Simulation summary

With SevenNet-l3i5 (machine-learned potential), we obtain for Pb5HgS6 (P-3m1) a lowest zone-center optical phonon frequency (negative if imaginary) of 19.59 1/cm. With MACE-MPA-0 (machine-learned potential), we obtain for MoRuNi2 (I-4m2) a lowest zone-center optical phonon frequency (negative if imaginary) of 135.2 1/cm. Calculations on HfPb (Cmcm) with DFT-PBEsol yield a lowest zone-center optical phonon frequency (negative if imaginary) of 15.75 1/cm. Calculations on Hf3VC2N2 (P4mm) with MACE-MPA-0 (machine-learned potential) yield a lowest zone-center optical phonon frequency (negative if imaginary) of 78.80 1/cm.